DFT results

Q: What does scalar-relativistic Hartree-Fock give for an isolated neutral O–Ir atom pair (ΔE = E_pair − ΣE_atom, lowest electronic state identified) (remark: not checked against measurements; lacks spin-orbit coupling, which matters here)?
A: The two-body interaction energy at 0.8 Å separation is 152.8 eV, the two-body interaction energy at 0.9 Å separation is 87.22 eV, the two-body interaction energy at 1 Å separation is 50.11 eV, the two-body interaction energy at 1.1 Å separation is 28.28 eV, the two-body interaction energy at 1.2 Å separation is 15.16 eV and the two-body interaction energy at 1.3 Å separation is 7.473 eV.